Relaxed structures from a DFT study of the aqueous cleavage of the Si-N bond of Si(OH)3-NHSi(OH)3 (a cluster model of silicon nitride) by H2PO4⁻; 3 further explicit waters

They can include metastable forms and fragments. Learned potentials proposed many of the starting structures.

The reactants' complex (15 H, 1 N, 13 O, 1 P and 2 Si atoms, charge -1, singlet), relaxed in B3LYP-D4 in a continuum of water:
32
pbc="F F F"
O 2.942 0.734 0.075
Si 1.944 1.581 -0.905
O 2.776 2.978 -1.155
O 1.71 0.856 -2.359
N 0.409 1.81 -0.171
Si -1.199 1.702 -0.761
O -2.236 1.945 0.482
O -1.503 0.265 -1.491
O -1.548 2.822 -1.918
O -0.332 -3.052 0.09
P 0.919 -2.303 -0.527
O 1.847 -3.516 -1.019
O 1.718 -1.605 0.543
O 0.492 -1.463 -1.709
O 0.603 -0.471 2.734
O -2.017 0.002 2.367
O -2.537 -1.686 0.259
H 2.583 -0.166 0.299
H 2.306 3.717 -1.567
H 1.325 -0.053 -2.279
H 0.455 2.077 0.814
H -2.197 1.295 1.229
H -0.755 -0.388 -1.592
H -1.387 3.752 -1.702
H 1.469 -4.03 -1.753
H 0.988 -0.913 1.935
H 0.783 -1.076 3.469
H -1.056 -0.178 2.563
H -2.468 0.052 3.223
H -2.458 -1.171 1.097
H -2.385 -1.006 -0.433
H -1.193 -2.51 0.158

The products' complex (15 H, 1 N, 13 O, 1 P and 2 Si atoms, charge -1, singlet), relaxed in B3LYP-D4 in a continuum of water:
32
pbc="F F F"
O -2.24 -0.268 -0.63
Si -2.636 0.643 0.662
O -4.263 0.832 0.535
O -1.96 2.13 0.664
N -2.125 -0.188 2.094
Si 1.394 0.498 1.246
O 0.585 0.09 2.59
O 0.757 1.898 0.679
O 2.971 0.611 1.61
O 2.449 -0.819 -2.085
P 1.099 -0.976 -1.457
O 1.194 -0.688 0.114
O 0.701 -2.509 -1.506
O -0.018 -0.116 -2.015
O -1.696 -2.957 -0.496
O 4.492 -0.083 -0.481
O 0.753 2.481 -1.904
H -1.394 -0.129 -1.157
H -4.745 1.235 1.272
H -0.404 -0.026 2.46
H -2.295 -1.196 2.098
H 5.036 -0.866 -0.306
H -0.975 2.155 0.743
H 3.612 0.362 0.885
H -2.042 -2.033 -0.515
H -0.215 -2.719 -1.138
H -2.486 0.192 2.973
H -2.275 -3.46 -1.09
H 1.609 2.568 -2.351
H 3.785 -0.394 -1.109
H 0.883 2.172 -0.275
H 0.447 1.561 -2.11

An intermediate (15 H, 1 N, 13 O, 1 P and 2 Si atoms, charge -1, singlet), relaxed in B3LYP-D4 in a continuum of water:
32
pbc="F F F"
O -1.658 -0.449 -2.987
Si -1.266 -1.858 -2.269
O 0.281 -2.314 -2.352
O -2.187 -2.986 -3.009
N -1.748 -1.677 -0.556
Si -1.064 -0.169 0.646
O 0.22 -1.166 0.993
O -1.009 0.776 -0.725
O -2.502 -0.383 1.461
O 1.663 2.166 2.389
P 0.376 2.384 1.647
O -0.409 3.523 2.48
O -0.555 1.125 1.743
O 0.477 2.809 0.193
O 2.131 -1.031 -1.006
O 2.314 1.676 -1.459
O 1.906 -0.444 2.99
H -1.479 0.293 -2.359
H 1.016 -1.788 -1.909
H -1.95 -3.921 -2.921
H -1.546 -2.538 -0.036
H 0.797 -0.893 1.754
H -0.543 1.637 -0.583
H -2.771 -1.589 -0.519
H -2.606 0.221 2.211
H 1.688 2.115 -0.827
H 2.219 -0.064 -1.194
H 1.562 -1.073 -0.204
H -1.248 3.793 2.07
H 3.187 2.032 -1.238
H 2.799 -0.741 2.758
H 1.902 0.535 2.816
